{"formula": "hexagonal YPdAs", "sg": "P63mc, no. 186", "xc": "r²SCAN", "electrons per atom (filled shells, Y 4d)": 2.0, "band centre from the Fermi level (filled shells, Y 4d) [eV]": -3.63, "electrons per atom (filled shells, Pd 4d)": 9.2, "band centre from the Fermi level (filled shells, Pd 4d) [eV]": -4.06, "electrons per atom (filled shells, As 4s)": 1.5, "band centre from the Fermi level (filled shells, As 4s) [eV]": -12.29}
{"formula": "monoclinic ZrCo3Ge2", "sg": "C2/m, no. 12", "xc": "r²SCAN", "electrons per atom (filled shells, Ge 4p)": 3.1, "band centre from the Fermi level (filled shells, Ge 4p) [eV]": -3.96}
{"formula": "orthorhombic YNiGe", "sg": "Pnma, no. 62", "xc": "r²SCAN", "electrons per atom (filled shells, Ge 4p)": 3.2, "band centre from the Fermi level (filled shells, Ge 4p) [eV]": -2.79}
{"formula": "tetragonal BaRhIrSb2", "sg": "I-4m2, no. 119", "xc": "r²SCAN+rVV10", "electrons per atom (filled shells, Sb 5s)": 1.7, "band centre from the Fermi level (filled shells, Sb 5s) [eV]": -10.17, "electrons per atom (filled shells, Sb 5p)": 3.7, "band centre from the Fermi level (filled shells, Sb 5p) [eV]": -3.88}
{"formula": "monoclinic ordered CoTe1.5Se0.5", "sg": "C2/m, no. 12", "xc": "r²SCAN+rVV10", "electrons per atom (filled shells, Co 3d)": 7.9, "band centre from the Fermi level (filled shells, Co 3d) [eV]": -1.67, "electrons per atom (filled shells, Te 5s)": 1.9, "band centre from the Fermi level (filled shells, Te 5s) [eV]": -11.56, "electrons per atom (filled shells, Te 5p)": 4.1, "band centre from the Fermi level (filled shells, Te 5p) [eV]": -3.39}
{"formula": "Ca2N2Br", "sg": "C2/c", "xc": "r²SCAN", "electrons per atom (filled shells, N 2p)": 4.0, "band centre from the Fermi level (filled shells, N 2p) [eV]": -4.62, "electrons per atom (filled shells, Br 4p)": 5.7, "band centre from the Fermi level (filled shells, Br 4p) [eV]": -5.04}
{"formula": "tetragonal Sc2Sb", "sg": "I4/mmm, no. 139", "xc": "r²SCAN", "electrons per atom (filled shells, Sc 3d)": 1.9, "band centre from the Fermi level (filled shells, Sc 3d) [eV]": -1.57, "electrons per atom (filled shells, Sb 5s)": 1.5, "band centre from the Fermi level (filled shells, Sb 5s) [eV]": -10.15, "electrons per atom (filled shells, Sb 5p)": 4.0, "band centre from the Fermi level (filled shells, Sb 5p) [eV]": -3.40}
{"formula": "monoclinic Tl2Ag2PaSe4", "sg": "C2/m, no. 12", "xc": "r²SCAN+rVV10", "electrons per atom (filled shells, Tl 6s)": 1.9, "band centre from the valence band top (filled shells, Tl 6s) [eV]": -5.47, "electrons per atom (filled shells, Tl 6p)": 1.0, "electrons per atom (filled shells, Ag 4d)": 9.8, "band centre from the valence band top (filled shells, Ag 4d) [eV]": -4.67, "electrons per atom (filled shells, Pa 6d)": 2.4}
{"formula": "tetragonal Ni2IrSb", "sg": "P4/mmm, no. 123", "xc": "r²SCAN", "electrons per atom (filled shells, Sb 5p)": 3.3, "band centre from the Fermi level (filled shells, Sb 5p) [eV]": -5.67}
{"formula": "tetragonal Fe4Rh4Pt5", "sg": "I4/m, no. 87", "xc": "r²SCAN", "electrons per atom (filled shells, Fe 3d)": 6.4, "band centre from the Fermi level (filled shells, Fe 3d) [eV]": -3.71, "electrons per atom (filled shells, Rh 4d)": 8.3, "band centre from the Fermi level (filled shells, Rh 4d) [eV]": -2.62, "electrons per atom (filled shells, Pt 5d)": 9.0, "band centre from the Fermi level (filled shells, Pt 5d) [eV]": -3.74}
{"formula": "hexagonal BaLaAu2Sb2", "sg": "P63/mmc, no. 194", "xc": "r²SCAN+rVV10", "electrons per atom (filled shells, Au 5d)": 9.6, "band centre from the Fermi level (filled shells, Au 5d) [eV]": -4.85, "electrons per atom (filled shells, Sb 5s)": 1.7, "band centre from the Fermi level (filled shells, Sb 5s) [eV]": -9.47, "electrons per atom (filled shells, Sb 5p)": 4.1, "band centre from the Fermi level (filled shells, Sb 5p) [eV]": -2.62}
{"formula": "monoclinic CsMn(SeO4)2", "sg": "C2/m, no. 12", "xc": "r²SCAN", "electrons per atom (filled shells, Cs 5p)": 6.0, "band centre from the valence band top (filled shells, Cs 5p) [eV]": -6.45, "electrons per atom (filled shells, Mn 3d)": 4.9, "band centre from the valence band top (filled shells, Mn 3d) [eV]": -3.02, "electrons per atom (filled shells, Se 4p)": 1.4, "band centre from the valence band top (filled shells, Se 4p) [eV]": -6.54}
{"formula": "monoclinic WTeBr9", "sg": "P21/m, no. 11", "xc": "r²SCAN+U+rVV10", "electrons per atom (filled shells, W 5d)": 4.3, "electrons per atom (filled shells, Te 5s)": 1.9, "band centre from the valence band top (filled shells, Te 5s) [eV]": -11.52, "electrons per atom (filled shells, Te 5p)": 2.9, "electrons per atom (filled shells, Br 4p)": 5.2, "band centre from the valence band top (filled shells, Br 4p) [eV]": -2.22}
{"formula": "YbCuAl2", "sg": "R-3m", "xc": "r²SCAN", "electrons per atom (filled shells, Al 3p)": 2.3, "band centre from the Fermi level (filled shells, Al 3p) [eV]": -3.18}
{"formula": "C13H9CdN5S5", "sg": "P-1", "xc": "r²SCAN+rVV10", "electrons per atom (filled shells, Cd 4d)": 10, "band centre from the valence band top (filled shells, Cd 4d) [eV]": -6.97, "electrons per atom (filled shells, C 2p)": 2.6, "band centre from the valence band top (filled shells, C 2p) [eV]": -4.96, "electrons per atom (filled shells, N 2p)": 3.7, "band centre from the valence band top (filled shells, N 2p) [eV]": -3.98}
{"formula": "La2PdPt3Si4", "sg": "P-4m2", "xc": "r²SCAN", "electrons per atom (filled shells, Pt 5d)": 8.9, "band centre from the Fermi level (filled shells, Pt 5d) [eV]": -4.31, "electrons per atom (filled shells, Si 3p)": 2.8, "band centre from the Fermi level (filled shells, Si 3p) [eV]": -3.78}